formula	space group	functional	remark	energy of mixing from RbLiTe and KLiTe in the P4/nmm structure [meV/atom]
KRbLi2Te2	P4mm	optB88-vdW	doubtful: it includes the strain energy of another functional's geometry	4.592